Simulation summary

With r²SCAN+rVV10, we obtain for tetragonal P42/nmc HfO2 co-doped with La on 3.12% of cation sites and F on 1.56% of anion sites (stress-free, one quasi-random Hf31LaO63F cell) an effective number of nearest neighbors of F of 2.7 and an average bond length lav of F of 2.203 Å.
With HSE06, we obtain for molybdenum hopping between interstitial positions in monoclinic hafnia (path: the lowest for long-range travel along one line, charge +2) (remark: a rival form or path lies close; the supercell may bias an open shell's anisotropy; not checked against measurements) a minimum eigenvalue of ΔPij = Pij(saddle) − ⟨Pij(ground state)⟩, averaged over orientations, P being the elastic dipole tensor (positive for expansion) of -3.1 eV, a second-largest eigenvalue of the migration dipole tensor P_sad − ⟨Pgs⟩, ground state averaged over its orientations, positive sign for dilation of 9.9 eV and a largest eigenvalue of ΔPij = Pij(saddle) − ⟨Pij(ground state)⟩ averaged over orientations (positive for lattice expansion) of 32.5 eV.
With r²SCAN+rVV10, we obtain for titanium-doped HfO2, monoclinic P21/c polymorph, 12.5% cation-site doping (stress-free, one quasi-random Hf28Ti4O64 cell) (remark: not checked against measurements) a smallest of the three pseudocubic lattice parameters of 5.053 Å, an intermediate edge length of the pseudocubic cell of 5.149 Å and a max(apc, bpc, cpc) of 5.238 Å.
With r²SCAN-D4//ωB97X-D3(BJ), we obtain for the gas-phase dissociative electron attachment e⁻ + TaCpCl4 → TaCl4 + Cp⁻ (remark: not checked against measurements) a thermochemical threshold at 0 K of 1.05 eV.
With LDA, we obtain for 6.25 cat.% La-doped monoclinic (P21/c) HfO2 with charge-compensating vacancies on 1.56% of the oxygen sites and the dopants filling consecutive cation planes perpendicular to the c axis of the polar phase (stress-free, Hf30La2O63 cell) (remark: not checked against measurements) a smallest of the three pseudocubic lattice parameters of 5.091 Å, an intermediate edge length of the pseudocubic cell of 5.173 Å and a max(apc, bpc, cpc) of 5.232 Å.
With rev-vdW-DF2//r²SCAN+rVV10, we obtain for MoCl5 adsorbed on α-cristobalite SiO2(101) with 4.9 Si-H per nm² (1.63 nm² cell) (remark: not checked against measurements) an energy change on adsorption of the intact molecule (negative if bound) of -0.40 eV.
Calculations on oxygen transfer from adsorbed MoO2I2 to the Si-terminated (10-11) surface of hexagonal MoSi2 to form adsorbed MoOI2 with r²SCAN+rVV10//rev-vdW-DF2 (remark: this method puts whole depositions too far uphill) yield a reaction energy relative to isolated adsorbed species, without coadsorbate interactions of -0.51 eV.
Calculations on oxygen atoms inserted at random interstitial positions in aluminum (Al) (Fm-3m) (5.8 per 100 lattice sites) with PBEsol yield a density of states at the Fermi level of 0.37 states/(eV atom).